Computed values

Na₂In₂SeS₃ (Cm, monoclinic) by PET-OMAD-S (machine-learned potential) => transverse speed of sound in a polycrystal 2.522 km/s, elastic Debye temperature 299.8 K
CuAgIn2Te4 (I-4) by DFT (PBEsol) => transverse speed of sound in a polycrystal 1.688 km/s, elastic Debye temperature 179.1 K
ZrScNi4Si4 (Cmmm) by PET-OMAD-S (machine-learned potential) => transverse speed of sound in a polycrystal 3.287 km/s, elastic Debye temperature 460.6 K
Cd₄Se₃S (Cm, monoclinic) by DFT (PBEsol) => transverse speed of sound in a polycrystal 1.669 km/s, elastic Debye temperature 185.9 K
sodium lithium selenide Na₇LiSe₄ (P4̄3m, cubic) by DFT (PBEsol) => transverse speed of sound in a polycrystal 2.354 km/s, elastic Debye temperature 266.8 K
LiCu3 (Pm-3m) by PET-OMAD-S (machine-learned potential) => transverse speed of sound in a polycrystal 2.403 km/s, elastic Debye temperature 356.2 K
Ca₃CdHg₂ intermetallic (P3̄m1, trigonal) by PET-OMAD-S (machine-learned potential) => transverse speed of sound in a polycrystal 1.758 km/s, elastic Debye temperature 196.5 K
hexagonal ZnS, +1.6% [0001] uniaxial strain by DFT (PBEsol) => transverse speed of sound in a polycrystal 2.858 km/s, elastic Debye temperature 354.4 K [lab value: unstrained ZnS (cubic, F-43m): Debye temperature = 315 K (300 K); unstrained ZnS (sphalerite, F-43m): transverse speed of sound = 2.56 km/s (mean value for mineral)]
sodium lithium iodide NaLi₃I₄ (Pm3̄m, cubic) by PBE+D3 => transverse speed of sound in a polycrystal 1.931 km/s, elastic Debye temperature 209.1 K
cesium potassium hydride CsK₃H₄ (Pm3̄m, cubic) by PET-OMAD-S (machine-learned potential) => transverse speed of sound in a polycrystal 1.964 km/s, elastic Debye temperature 219.6 K
cesium potassium bromide Cs₃KBr₄ (Pm3̄m, cubic) by PET-OMAD-S (machine-learned potential) => transverse speed of sound in a polycrystal 1.293 km/s, elastic Debye temperature 121.5 K
magnesium zinc selenide MgZnSe₂ (R3̄m, rhombohedral), -1.2% [0001] uniaxial strain by DFT (PBEsol) => transverse speed of sound in a polycrystal 2.545 km/s, elastic Debye temperature 316.2 K
Sc2InN3 (I4/mmm), -2.4% uniaxial strain along [001] by DFT (PBEsol) => transverse speed of sound in a polycrystal 4.782 km/s, elastic Debye temperature 698.8 K
L12 PdAu₃ (Pm3̄m, cubic) by DFT (PBEsol) => transverse speed of sound in a polycrystal 1.252 km/s, elastic Debye temperature 167.0 K
platinum sulfide PtS (P4₂/mmc, tetragonal), -0.75% [001] uniaxial strain by DFT (PBEsol) => transverse speed of sound in a polycrystal 1.790 km/s, elastic Debye temperature 229.1 K
K₂BrCl (P4/mmm, tetragonal) by PET-OMAD-S (machine-learned potential) => transverse speed of sound in a polycrystal 1.887 km/s, elastic Debye temperature 195.1 K
potassium sodium magnesium antimonide KNa₃Mg₄Sb₄ (I4mm, tetragonal) by PET-OMAD-S (machine-learned potential) => transverse speed of sound in a polycrystal 2.001 km/s, elastic Debye temperature 218.1 K
tin silicide SnSi₃ (P4̄m2, tetragonal), biaxially strained by +0.75% in the (001) plane by DFT (PBEsol) => transverse speed of sound in a polycrystal 3.596 km/s, elastic Debye temperature 415.0 K
Mg₄SiGe (P4/mmm, tetragonal) by PET-OMAD-S (machine-learned potential) => transverse speed of sound in a polycrystal 3.876 km/s, elastic Debye temperature 459.8 K
sodium scandium indium sulfide Na₃Sc₂InS₆ (C2/m, monoclinic) by PET-OMAD-S (machine-learned potential) => transverse speed of sound in a polycrystal 3.133 km/s, elastic Debye temperature 380.7 K
Zn₂SeS (P4̄m2, tetragonal) by PET-OMAD-S (machine-learned potential) => transverse speed of sound in a polycrystal 2.517 km/s, elastic Debye temperature 304.9 K
GeSi₃ (P4̄m2, tetragonal), biaxially strained by +2.4% in the (110) plane by DFT (PBEsol) => transverse speed of sound in a polycrystal 4.277 km/s, elastic Debye temperature 508.2 K
ZnCdTe2 (P-4m2) by DFT (PBEsol) => transverse speed of sound in a polycrystal 1.759 km/s, elastic Debye temperature 186.9 K
hafnium titanium boride HfTiB₄ (Pmmm, orthorhombic) by PET-OMAD-S (machine-learned potential) => transverse speed of sound in a polycrystal 5.209 km/s, elastic Debye temperature 814.7 K
magnesium selenide MgSe (Cmc2₁, orthorhombic) by DFT (PBEsol) => transverse speed of sound in a polycrystal 2.104 km/s, elastic Debye temperature 237.7 K
rutile GeO₂, biaxially strained by +1.5% in the (001) plane by DFT (PBEsol) => transverse speed of sound in a polycrystal 4.557 km/s, elastic Debye temperature 707.0 K [lab value: unstrained GeO2 (rutile, P42/mnm): transverse speed of sound = 4.9 km/s (298 K), Debye temperature = 773.3 K (293 K, from elastic constants, Hill average of single-crystal elastic constants, ultrasonic pulse)]
CdPb intermetallic (P4/mmm, tetragonal) by DFT (PBEsol) => transverse speed of sound in a polycrystal 0.952 km/s, elastic Debye temperature 108.6 K
K₈SeS₃ (Pm3̄m, cubic) by PET-OMAD-S (machine-learned potential) => transverse speed of sound in a polycrystal 2.243 km/s, elastic Debye temperature 230.0 K
Ru₃Ir intermetallic (Pm3̄m, cubic) by PET-OMAD-S (machine-learned potential) => transverse speed of sound in a polycrystal 3.927 km/s, elastic Debye temperature 542.5 K
cesium potassium lanthanum sulfide CsK₂La₃S₆ (C2/m, monoclinic) by PET-OMAD-S (machine-learned potential) => transverse speed of sound in a polycrystal 2.216 km/s, elastic Debye temperature 238.3 K
GaAl₂P₂As (I4̄m2, tetragonal) by DFT (PBEsol) => transverse speed of sound in a polycrystal 3.648 km/s, elastic Debye temperature 436.8 K
lutetium titanium hydride Lu₃TiH₈ (Pm3̄m, cubic) by DFT (PBE) => transverse speed of sound in a polycrystal 2.766 km/s, elastic Debye temperature 429.4 K